| crystal | case | theory | remark | result |
|---|---|---|---|---|
| Br in place of one Si atom in the top plane of the Si-terminated tetragonal WSi2(112) surface | Br relaxes off the site | BEEF-vdW on rescaled rev-vdW-DF2 geometries | the same calculation in rev-vdW-DF2 missed its lab check on pure metals | substitutional formation energy E_f (μ_Br from gaseous HBr minus 1/2 H2, μ_Si from bulk solid Si) -0.59 eV; segregation energy ΔE_seg referenced to a like site 4.4 Å beneath the surface (negative values favour this site) -5.01 eV |
| S_Al in the topmost plane of θ-CuAl2(001) (Al termination) | - | rev-vdW-DF2 | this method missed its lab check on pure metals; metastable, as the impurity lies lower away from the site | reaction energy for substituting S for Al, consuming H2S(g) and releasing H2(g) and Al(s) -0.68 eV; segregation energy ΔE_seg referenced to a like site 4.7 Å beneath the surface (negative values favour this site) -1.10 eV |
| B at an Ta site in a-Ta50Si20N30 | site-averaged | PBEsol on r2SCAN geometries | not checked against measurements; a learned potential made the glass | formation energy of the substitutional atom, bulk B and Ta references 2.11 eV |
| substitutional S at a top-layer Si site of the Si-terminated NbSi2(10-12) surface | - | RPBE on rescaled rev-vdW-DF2 geometries | the same calculation in rev-vdW-DF2 missed its lab check on pure metals | reaction energy for substituting S for Si, consuming H2S(g) and releasing H2(g) and Si(s) -0.84 eV; segregation energy ΔE_seg referenced to a like site 4.1 Å beneath the surface (negative values favour this site) -1.77 eV |
| one Hf atom filling a single Si vacancy 4.4 Å beneath the Co/Si-terminated (100) facet of CoSi | - | BEEF-vdW on rescaled rev-vdW-DF2 geometries | the same calculation in rev-vdW-DF2 missed its lab check on pure metals; the clean slab may be magnetic | Hf-for-Si substitution energy vs. solid hafnium and silicon 1.09 eV |
| Pt substituting for one Pd atom at a depth of 3.9 Å in Pd(100) | - | rev-vdW-DF2 | this method missed its lab check on pure metals | Pt-for-Pd substitution energy vs. solid platinum and palladium -0.10 eV |
| one Hf atom filling a single Sc vacancy 4.9 Å beneath the Al/Sc-terminated (111) facet of Al3Sc | - | r2SCAN+rVV10 on rescaled rev-vdW-DF2 geometries | the same calculation in rev-vdW-DF2 missed its lab check on pure metals | Hf-for-Sc substitution energy vs. solid hafnium and scandium 0.10 eV |
| one As atom filling a single Ru vacancy 2.1 Å beneath the Al/Ru-terminated (110) facet of RuAl | - | rev-vdW-DF2 | this method missed its lab check on pure metals | reaction energy of As-for-Ru substitution by AsH3 gas, with 3/2 H2(g) and solid Ru as by-products -0.16 eV; segregation energy ΔE_seg referenced to a like site 4.2 Å beneath the surface (negative values favour this site) -0.61 eV |
| Al-terminated Al3Ti(110) with one Ti atom 1.3 Å below the surface replaced by Ta | - | RPBE on rescaled rev-vdW-DF2 geometries | the same calculation in rev-vdW-DF2 missed its lab check on pure metals | Ta-for-Ti substitution energy vs. solid tantalum and titanium 0.16 eV; segregation energy ΔE_seg referenced to a like site 4.0 Å beneath the surface (negative values favour this site) -0.06 eV |
| Ir at an W site in a-W2N | site-averaged | PBEsol on r2SCAN geometries | not checked against measurements; a learned potential made the glass | formation energy of the substitutional atom, bulk Ir and W references -0.43 eV |
| Ga in place of one Si atom 0.6 Å below the Ni-terminated δ-Ni2Si(100) surface | axes b < a < c | RPBE on rescaled rev-vdW-DF2 geometries | the same calculation in rev-vdW-DF2 missed its lab check on pure metals; the clean slab may be magnetic | reaction energy of Ga-for-Si substitution by GaH3 gas, with 3/2 H2(g) and solid Si as by-products -0.69 eV |
| Ge_Si in RhSi(011) (MnP type, Si termination, depth 2.6 Å) | lattice parameters b < a < c | r2SCAN+rVV10 on rescaled rev-vdW-DF2 geometries | the same calculation in rev-vdW-DF2 missed its lab check on pure metals | Ge-for-Si substitution energy vs. solid germanium and silicon 0.70 eV; segregation energy ΔE_seg referenced to a like site 4.2 Å beneath the surface (negative values favour this site) 0.06 eV |
| N substituting for one Mo atom at a depth of 1.4 Å in Mo(100) | nitrogen relaxes away from the ideal site | r2SCAN+rVV10 on rescaled rev-vdW-DF2 geometries | the same calculation in rev-vdW-DF2 missed its lab check on pure metals; metastable, as a structure with a displaced host atom lies lower | reaction energy of N-for-Mo substitution by NH3 gas, with 3/2 H2(g) and solid Mo as by-products 0.63 eV; segregation energy ΔE_seg referenced to a like site 4.6 Å beneath the surface (negative values favour this site) -2.08 eV |
| substitutional Pt at a top-layer Si site of the Si-terminated Mo3Si(110) surface | - | BEEF-vdW on rescaled rev-vdW-DF2 geometries | the same calculation in rev-vdW-DF2 missed its lab check on pure metals | Pt-for-Si substitution energy vs. solid platinum and silicon 1.02 eV; segregation energy ΔE_seg referenced to a like site 3.2 Å beneath the surface (negative values favour this site) 0.12 eV |
| Si-terminated tetragonal MoSi2(112) with one Mo atom 3.1 Å below the surface replaced by Hf | - | r2SCAN+rVV10 on rescaled rev-vdW-DF2 geometries | the same calculation in rev-vdW-DF2 missed its lab check on pure metals | Hf-for-Mo substitution energy vs. solid hafnium and molybdenum 0.88 eV; segregation energy ΔE_seg referenced to a like site 5.0 Å beneath the surface (negative values favour this site) -0.46 eV |
| Ti in place of one Si atom 4.6 Å below the Si/Ti-terminated C54-TiSi2(131) surface | axis convention a < b < c | BEEF-vdW on rescaled rev-vdW-DF2 geometries | the same calculation in rev-vdW-DF2 missed its lab check on pure metals | Ti-for-Si substitution energy vs. solid titanium and silicon 0.85 eV |
| one tin atom incorporated at the ruthenium lattice site 0.2 Å below the ruthenium/silicon-terminated (110) surface of RuSi with the CsCl-type structure | tin relaxes away from the ideal site | r2SCAN+rVV10 on rescaled rev-vdW-DF2 geometries | the same calculation in rev-vdW-DF2 missed its lab check on pure metals | Sn-for-Ru substitution energy vs. α-Sn(s) and Ru(s) 1.52 eV; segregation energy ΔE_seg referenced to a like site 4.2 Å beneath the surface (negative values favour this site) -3.89 eV |
| Cl_Sc in ScSi(010) (Sc termination, depth 4.8 Å) | axes c < a < b, Cl relaxes off the site | r2SCAN+rVV10 on rescaled rev-vdW-DF2 geometries | the same calculation in rev-vdW-DF2 missed its lab check on pure metals; metastable, as a structure with a displaced host atom lies over 1 eV lower | substitutional formation energy E_f (μ_Cl from gaseous HCl minus 1/2 H2, μ_Sc from bulk solid Sc) 3.83 eV |
| one As atom filling a single Co vacancy 2.1 Å beneath the Al/Co-terminated (110) facet of CoAl | - | r2SCAN+rVV10 on rescaled rev-vdW-DF2 geometries | the same calculation in rev-vdW-DF2 missed its lab check on pure metals; the slab may have a lower magnetic state; metastable, as a structure with a displaced host atom lies over 1 eV lower | formation energy of substitutional As on the Co site relative to AsH3(g) − 3/2 H2(g) and ferromagnetic Co(s) 1.44 eV; segregation energy ΔE_seg referenced to a like site 4.1 Å beneath the surface (negative values favour this site) -1.22 eV |
| Mg substituting for one Cu atom at a depth of 2.1 Å in Cu(111) | - | BEEF-vdW on rescaled rev-vdW-DF2 geometries | the same calculation in rev-vdW-DF2 missed its lab check on pure metals | Mg-for-Cu substitution energy vs. solid magnesium and copper -0.16 eV; segregation energy ΔE_seg referenced to a like site 4.1 Å beneath the surface (negative values favour this site) -0.03 eV |
| Pt_Ru in the outermost atomic layer of Ru(10-10) | - | rev-vdW-DF2 | this method missed its lab check on pure metals | Pt-for-Ru substitution energy vs. solid platinum and ruthenium -0.75 eV; segregation energy ΔE_seg referenced to a like site 4.6 Å beneath the surface (negative values favour this site) -0.69 eV |
| H_Si in CoSi2(111) (Si termination, depth 4.5 Å) | H sits at the side of the vacancy, whose formation is included | BEEF-vdW on rescaled rev-vdW-DF2 geometries | the same calculation in rev-vdW-DF2 missed its lab check on pure metals; the thin clean slab is slightly more stable with its upper planes slid | substitution energy (H taken from gaseous ½ H2, Si returned to solid Si) 2.12 eV; segregation energy ΔE_seg referenced to a like site 6.1 Å beneath the surface (negative values favour this site) -0.05 eV |
| B in place of one N atom 2.1 Å below the TiN(100) surface | - | r2SCAN+rVV10 on rescaled rev-vdW-DF2 geometries | the same calculation in rev-vdW-DF2 missed its lab check on pure metals | substitution energy (B taken from gaseous BH3 minus 3/2 H2, N returned to gaseous NH3 minus 3/2 H2) 0.56 eV; segregation energy ΔE_seg referenced to a like site 4.3 Å beneath the surface (negative values favour this site) -0.16 eV |
| substitutional Sn at the Al site 2.1 Å below the Al/Ni-terminated NiAl(110) surface | - | RPBE on rescaled rev-vdW-DF2 geometries | the same calculation in rev-vdW-DF2 missed its lab check on pure metals | Sn-for-Al substitution energy vs. α-Sn(s) and Al(s) 1.60 eV; segregation energy ΔE_seg referenced to a like site 4.2 Å beneath the surface (negative values favour this site) -0.06 eV |